DFT results

Formula & System & Theory & Remark & Result \\
\hline
Σ11 (113)[1-10] symmetric tilt grain boundary in fcc Cu & loading along the GB normal at 0 K, no Poisson relaxation, 22-site bicrystal cell, narrowest dimension 2.5 Å, GB separation 12 Å, cutoff 450 eV, strain from clean bicrystal length L$_{0}$, σ > 0 in tension & PBEsol & - & σ$_{n}$ at ε = 0% -0.5 GPa; σ$_{n}$ at ε = 3% 5.8 GPa; σ$_{n}$ at ε = 6% 10.7 GPa; σ$_{n}$ at ε = 9% 14.9 GPa; σ$_{n}$ at ε = 12% 18.3 GPa; σ$_{n}$ at ε = 15% 20.6 GPa \\
the Σ9 (114)[1-10] symmetric tilt grain boundary in bcc W & pulled along its normal at 0 K with the lateral lattice held, 34-site bicrystal 4.5 Å across at its narrowest with boundaries 13 Å apart, 520 eV cutoff, strain counted from the clean bicrystal's length, tension positive & PBEsol & - & σ$_{n}$ at ε = 0% 0.2 GPa; σ$_{n}$ at ε = 3% 12.0 GPa; σ$_{n}$ at ε = 6% 21.7 GPa; σ$_{n}$ at ε = 9% 29.2 GPa; σ$_{n}$ at ε = 12% 34.3 GPa; σ$_{n}$ at ε = 13.5% 35.6 GPa \\
interstitial H at the Σ9 (114)[1-10] symmetric tilt grain boundary in bcc Mo & one H atom per 0.21 nm² of boundary, pulled along its normal at 0 K with the lateral lattice held, 36-site bicrystal 4.5 Å across at its narrowest with boundaries 14 Å apart, strain counted from the clean bicrystal's length, tension positive & PBEsol & not fully relaxed & σ$_{n}$ at ε = 14.25% 19.1 GPa; σ$_{n}$ at ε = 15% 17.2 GPa \\
Hg substituting for Al at the Σ5 (210)[001] symmetric tilt grain boundary in fcc Al & one Hg atom per 0.18 nm² of boundary, pulled along its normal at 0 K with the lateral lattice held, 32-site bicrystal 4.0 Å across at its narrowest with boundaries 15 Å apart, strain counted from the clean bicrystal's length, tension positive & RPBE & - & σ$_{n}$ at ε = 0% -2.7 GPa; σ$_{n}$ at ε = 3% 0.2 GPa; σ$_{n}$ at ε = 6% 2.4 GPa; σ$_{n}$ at ε = 9% 4.1 GPa; σ$_{n}$ at ε = 12% 5.2 GPa; σ$_{n}$ at ε = 12.75% 5.2 GPa \\